First-principles data

With DFT-LDA, we obtain for a neutral palladium vacancy in monoclinic Y₂Pd₂Ga₃ [C2/m] (28-atom cell, from the pure elements) (remark: doubtful: it includes the strain energy of another functional's geometry) a defect formation enthalpy ΔHf of 2.3 eV.
With optB88-vdW, we obtain for neutral tin on the zinc site (6-fold site) in monoclinic Zn₄SnGeO₈ [C2/m] (28-atom cell, from the pure elements) (remark: doubtful: it includes the strain energy of another functional's geometry) a defect formation enthalpy ΔHf of 2.7 eV.
Calculations on a neutral tellurium vacancy (site 3 of 3) in monoclinic Pb₆SnSe₄Te₃ [Cm] (42-atom cell, from the pure elements) with PET-OMAD-S (machine-learned potential) yield a defect formation enthalpy ΔHf of 1.8 eV.
With r2SCAN+rVV10, we obtain for a neutral iodine vacancy in tetragonal Rb₂TeBr₄I₂ [I4/m] (36-atom cell, from the pure elements) a defect formation enthalpy ΔHf of 1.6 eV.
With GGA-PBEsol, we obtain for a neutral gallium vacancy (site 2 of 3) in triclinic Ga₅AlP₂Sb₄ [P1] (24-atom cell, from the pure elements) a defect formation enthalpy ΔHf of 2.5 eV.
Calculations on a neutral Ti vacancy (site 1 of 2) in Ti2IrO5 [C2/m] (48-atom cell, from the pure elements) with GGA-PBEsol yield a defect formation enthalpy ΔHf of 3.2 eV.
Calculations on neutral interstitial boron in trigonal Sc₃Ir₃BGe₂ [P31m] (27-atom cell, from the pure elements) with GGA-PBEsol yield a defect formation enthalpy ΔHf of 0.7 eV.
Calculations on a neutral fluorine vacancy (4-fold site) in hexagonal calcium difluoride [P6̄2m] (54-atom cell, Ca-rich) with r²SCAN yield a defect formation enthalpy ΔHf of 0.8 eV.
Calculations on a neutral Y interstitial in Y3Zn2Si4 [C2/m] (27-atom cell, from the pure elements) with vdW-DF (remark: doubtful: it includes the strain energy of another functional's geometry) yield a defect formation enthalpy ΔHf of 4.5 eV.
With HSE, we obtain for a neutral zinc vacancy (next to 1 Se and 3 Te) in monoclinic Zn₅SSe₂Te₂ [Cm] (30-atom cell, from the pure elements) (remark: doubtful: it includes the strain energy of another functional's geometry) a defect formation enthalpy ΔHf of 3.3 eV.
With HSE, we obtain for a neutral La vacancy (next to 4 Pd and 8 Si) in La2PdSi3 [Fmmm] (24-atom cell, from the pure elements) (remark: doubtful: it includes the strain energy of another functional's geometry) a defect formation enthalpy ΔHf of 4.3 eV.
With GGA-PBEsol, we obtain for a neutral Si vacancy (site 4 of 6) in CoNi5Si6 [Pmm2] (48-atom cell, from the pure elements) a defect formation enthalpy ΔHf of 2.3 eV.
With r2SCAN+rVV10, we obtain for neutral interstitial niobium in rhombohedral LiBa₅Nb₄O₁₅ [R3̄m] (25-atom cell, from the pure elements) a defect formation enthalpy ΔHf of 3.5 eV.
With r2SCAN+D4, we obtain for a neutral aluminum vacancy in tetragonal aluminium antimonide [P4₂/mnm] (32-atom cell, Al-rich) (remark: doubtful) a defect formation enthalpy ΔHf of 2.9 eV.
Calculations on a neutral tellurium vacancy in cubic Ca₄Te₃Se [Pm3̄m] (32-atom cell, from the pure elements) with r²SCAN yield a defect formation enthalpy ΔHf of 4.5 eV.
With r²SCAN, we obtain for neutral interstitial oxygen in hexagonal Ti₅Sn₃O [P6₃/mcm] (36-atom cell, from the pure elements) a defect formation enthalpy ΔHf of -2.5 eV.